First-principles data

| formula | symmetry | case | functional | surface energy [J/m2] |
|---|---|---|---|---|
| orthorhombic barium uranate (BaUO4) | Pbcm | (1 0 2) face | r2SCAN+rVV10 | 0.91 |
| LuIn3O6 | Ia-3 | (111) surface | r2SCAN | 1.01 |
| orthorhombic ScNi | Cmcm | (1 0 1) face, ISPIN = 1 | r2SCAN | 1.49 |
| CsLaTe2 | R-3m | (0001) surface | r2SCAN | 0.33 |
| Mg2Ni3Pt | P63/mmc | (10-13) surface | r2SCAN | 1.81 |
| trigonal KLiAgSbS4 | P31 | (0001) face | r2SCAN+rVV10 | 0.35 |
| orthorhombic ZnBe3Se4 | Pmn21 | (2 3 0) face | r2SCAN | 0.45 |
| Pt2In3 | P-3m1 | (01-13) surface | r2SCAN | 0.85 |
| As23Te2S24Br23 | P1 | (201) surface | r2SCAN+rVV10 | 0.14 |
| Co3RuAl4 | Im-3m | (310) surface, no spin | r2SCAN | 2.98 |
| cubic Li3TaSe4 | I-43m | (3 1 0) face | r2SCAN | 0.27 |
| Sm5Ag2Sb | I4/mcm | (103) surface | r2SCAN+rVV10 | 1.18 |
| orthorhombic KBaHgS2F | Pmmn | (1 0 2) face | r2SCAN+rVV10 | 0.36 |
| triclinic Ag20Ge10OS20 | P-1 | (1 2 0) face | r2SCAN | 0.43 |
| cubic SrInNb2O6 | Fm-3m | (2 1 1) face | r2SCAN | 0.90 |
| rhombohedral SrZr3C2N2 | R-3m | (01-15) face | r2SCAN | 1.45 |